Calculated properties

the reaction AlH(CH3)Cl* → Al(CH3)Cl* + H* on Al-terminated Al3Ti(110) | optB88-vdW//rev-vdW-DF2 (remark: this method puts whole depositions too far uphill) | reaction energy for separately adsorbed reactants and products 0.05 eV
first intermediate in the aqueous cleavage of the Sn-O bond of Sn(OH)3-OZn(OH)(H2O)2 (a cluster model of an oxide of In, Ga, Zn or Sn, such as IGZO or ITO) by H2O2 (keeping its O-O bond), 3 further explicit waters, etchant at 1 mol/L, a path on which the metal first binds the new group; at this point: with the bond whole and a new group other than water on the metal | B3LYP-D4/C-PCM | Sn-O bond distance (bond to the leaving group) 2.140 Å
gas-phase reaction Ga(allyl) → Ga + allyl | r2SCAN-D4//PBE0-D3(BJ) (remark: not checked against measurements) | bond strength as the dissociation enthalpy at T = 298 K 214.6 kJ/mol
asymmetric 67° (1 -2 0)/(-1 -4 2) bicrystal boundary in RhSi (MnP prototype) | r²SCAN | largest Voronoi-vertex distance to the nearest nucleus 2.29 Å
Si, interstitial vanadium, charge 0, spin 5/2, about Td symmetry, nucleus: Si with 4 Si at 2.31 to 2.41 Å and 1 V at 2.49 Å, 2.49 Å from the atom with the most spin, mean of 4 alike | PBEsol on HSE06 geometries (remark: the ground state is unsure; the isotropic part lacks core polarization) | isotropic ²⁹Si hyperfine parameter A_iso 1.84 MHz | axial spin-dipolar term b of the ²⁹Si A-tensor (A∥ = a_iso + 2b) 1.10 MHz
α-CaF2, Y(Ca) defect, with the pure elements as reservoirs | rev-vdW-DF2 with HSE06 band edges (remark: not checked against measurements) | midgap formation energy -1.62 eV | favoured charge state with the Fermi energy at the middle of the band gap 1 e
amorphous In-Ga-Zn-O (In:Ga:Zn = 10:1:1), O atom (bonded to 4 In at 2.07 to 2.19 Å), defect-free, quenched sample 1 | r2SCAN with semicore states (remark: such values missed their lab check; a learned potential made the glass) | C_Q (e²qQ/h) of ¹⁷O -1.92 MHz
hydroxylated monoclinic HfO2(-111) surface (2.3 terminal OH/nm², 2.3 bridging OH/nm²), N atom (in C6H17HfN2; bonded to 2 C and Hf, and to Hf of the surface) of the adsorbed product of the step O-Hf(NEtMe)3* → O-HfH(NEtMe)2* + MeN=CHMe (earlier: Hf(NEtMe)4 binds at O-H and loses NEtMe as HNEtMe), coverage 0.76 per nm² | HSE06 ΔSCF on r2SCAN+rVV10 geometries (remark: not checked against measurements; the product may have lower forms) | binding-energy offset of the N 1s photoemission line from that of N bonded to one Hf and 2 C in Hf(NMeEt)4 gas 0.25 eV
CH3CH* dissociation into CH3* and CH* on Ir(211) | harmonic transition-state theory on r2SCAN+rVV10//rev-vdW-DF2 (remark: the same calculation in rev-vdW-DF2 missed its lab check on barriers) | 200 °C forward rate constant, log10(k/s⁻¹) 3.2 | 300 °C forward rate constant, log10(k/s⁻¹) 4.9 | 400 °C forward rate constant, log10(k/s⁻¹) 6.1 | log10 of the reverse rate coefficient in s⁻¹ per surface site at 300 °C, for unit coverages of the reacting species 0.1
amorphous In-Ga-Zn-O (In:Ga:Zn = 2:1:2), O atom (bonded to 1 In and 2 Zn; to 2 In and 2 Zn without the defect; 3.64 Å from the defect) at interstitial H (charge +1; as a hydroxyl; nearest metals In at 2.6 Å, In at 2.7 Å, Zn at 2.7 Å, Zn at 2.8 Å and Zn at 3.0 Å) | r²SCAN (remark: not checked against measurements; a learned potential made the glass; without the cell's charged background, about 0.2 eV higher per unit of positive charge; with the core hole its sign may differ) | initial-state O 1s core-level binding energy shift relative to the O average in the defect-free film -0.57 eV | initial-state oxygen 1s core-electron binding energy minus that of the same atom without the defect -0.36 eV
O(2×2)/Ru(0001) surface with hcp-site O at 1/4 ML coverage, surface Ru atom (bonded to O and 9 Ru, and to B of the adsorbate; 1.1 Å below the adsorbate-free surface's top heavy atom) beside intact adsorbed BCl3, coverage 0.99 per nm² | r2SCAN ΔSCF on r2SCAN+rVV10 geometries (remark: its lab check passed, but had no case like this; at best metastable, as a reacted form is lower) | Ru 3d5/2 XPS peak position on a Fermi-referenced binding-energy scale calibrated with one measured line 279.92 eV | ruthenium 3d5/2 core-electron binding energy shift (ΔCEBE) from the same level in the substrate -0.07 eV | initial-state component of the Ru 3d5/2 binding energy shift with respect to the substrate line -0.11 eV | screening component of the substrate-referenced ruthenium 3d5/2 binding-energy shift 0.04 eV
the reaction SiFI2* → SiFI* + I* on Co/Si-terminated CoSi(100) | r2SCAN+rVV10//rev-vdW-DF2 (remark: not checked against measurements; the slab's lower magnetic state isn't used) | reaction energy for separately adsorbed reactants and products -0.07 eV
AlN, Ni(Al) defect, neutral, 3 unpaired electrons, 1e20 defects/cm³, averaged over directions | r2SCAN + T-matrix and Boltzmann transport (remark: this method missed its lab check; leaves out scattering by the defect's spin or reorientation) | κ_L (300 K, defect mass perturbation only) 220 W m-1 K-1 | lattice thermal conductivity at room temperature with defect scattering from force-constant changes only 279 W m-1 K-1
antiparallel WSe2/MoSe2 van der Waals bilayer with stacking sequence AbA/BaB (bottom layer first), sites lettered from the bottom, anions in capitals, strained to a common lattice, in an applied vertical field D/ε0, positive upward, atoms held fixed | HSE06 on r2SCAN+rVV10 geometries (remark: not checked against measurements) | theoretical E_gap under a -2 V/nm applied field 1.492 eV | theoretical E_gap under a 0 V/nm applied field 1.694 eV | theoretical E_gap under a 2 V/nm applied field 1.814 eV
gaseous Fe(chd)(CO)2, name: dicarbonyl(1,3-cyclohexadiene)iron | B2GP-PLYP-D3(BJ)//ωB97X-D3(BJ) (remark: not checked against measurements; spin-contaminated) | VDE of the anion 2.22 eV
Al2Ti (Cmmm, orthorhombic), Al-Ti divacancy, with the a axis shorter than b | RPBE (remark: the same calculation in r2SCAN missed its lab check on diffusion in compounds) | effective defect formation energy in the stoichiometric compound at 300 °C 2.73 eV